DFT-HSE06 gives As substituting for Sb in Zr6IrSb2 in P-62m (25% As) a density of states within about 0.4 eV of the Fermi energy of 0.544 states/eV per atom.
DFT-r2SCAN predicts that orthorhombic AlPt4La2Si3 in C222, No. 21 has a density of states within about 0.4 eV of the Fermi energy of 0.509 states/eV per atom.
DFT-HSE06 predicts that monoclinic Rb3As2 in C2/c, No. 15 has a density of states within about 0.4 eV of the Fermi energy of 0.762 states/eV per atom.
HSEsol gives a neutral boron vacancy in tetragonal Cr5B2Ge in I4/mcm, No. 140 (32 atoms/cell) a density of states within about 0.4 eV of the Fermi energy of 0.613 states/eV per atom.
DFT-PBEsol gives a lutetium-for-iridium substitution (site 1 of 2) in tetragonal Ir3Fe in P4/mmm, No. 123 (site fraction 1/24) a density of states within about 0.4 eV of the Fermi energy of 1.064 states/eV per atom, a M_tot per cell of 0.001 μ_B and a largest local magnetic moment (spin contribution) of 2.362 μ_B.
DFT-r2SCAN gives Sn substituting for In in In3Te4 in P-43m (1 in 12) a density of states within about 0.4 eV of the Fermi energy of 0.430 states/eV per atom.
vdW-DF2 predicts that CuAl2-type In2Ag has a density of states within about 0.4 eV of the Fermi energy of 0.403 states/eV per atom.
DFT-HSE06 predicts that tetragonal PdRh2Sb in I4/mmm, No. 139 has a density of states within about 0.4 eV of the Fermi energy of 0.657 states/eV per atom.
r2SCAN+rVV10 predicts that Hf substituting for Al in Fe3Al in Fm-3m (1 in 8) has a density of states within about 0.4 eV of the Fermi energy of 0.712 states/eV per atom, a degree of spin polarisation around EF of -49.31 %, a M_tot per cell of 58.83 μ_B and a largest local magnetic moment (spin contribution) of 2.725 μ_B.
HSEsol gives a neutral interstitial carbon atom in tetragonal Pd2Nb5 in I4/mmm, No. 139 (35 atoms/cell) a density of states within about 0.4 eV of the Fermi energy of 0.668 states/eV per atom.
DFT-HSE06 predicts that a zinc-for-cobalt substitution in L21 GaCo2Fe (x_Zn = 25%) has a density of states within about 0.4 eV of the Fermi energy of 0.249 states/eV per atom, a degree of spin polarisation around EF of -20.39 %, a M_tot per cell of 11.16 μ_B and a largest local magnetic moment (spin contribution) of 3.245 μ_B.
MS1 predicts that an arsenic-for-selenium substitution (next to 3 W) in orthorhombic W3TaS4Se4 in Pmm2, No. 25 (site fraction 1/8) has a density of states within about 0.4 eV of the Fermi energy of 0.411 states/eV per atom.
BLYP gives a neutral titanium-on-barium antisite defect in tetragonal RuTiBa2O6 in I4/mmm, No. 139 (30 atoms/cell) a density of states within about 0.4 eV of the Fermi energy of 0.304 states/eV per atom, a degree of spin polarisation around EF of -48.90 %, a M_tot per cell of 3.996 μ_B and a largest local magnetic moment (spin contribution) of 1.143 μ_B.
r2SCAN+SOC gives tetragonal AgPd2W in P4/mmm, No. 123 a density of states within about 0.4 eV of the Fermi energy of 0.520 states/eV per atom.
r2SCAN+SOC predicts that a tin-for-magnesium substitution (next to 2 Au, 4 Mg and 6 Pt) in monoclinic AuPt5Mg6 in P2/m, No. 10 (site fraction 1/12) has a density of states within about 0.4 eV of the Fermi energy of 0.261 states/eV per atom.
DFT-HSE06 predicts that hexagonal GaCo2Hf in P6_3/mmc, No. 194 has a density of states within about 0.4 eV of the Fermi energy of 0.568 states/eV per atom, a VRH shear modulus G of 66.19 GPa, a polycrystalline Young's modulus (Hill) of 176.9 GPa, a stiffness matrix element C11 of 259.7 GPa, a stiffness matrix element C12 of 150.6 GPa and a stiffness matrix element C13 of 130.5 GPa.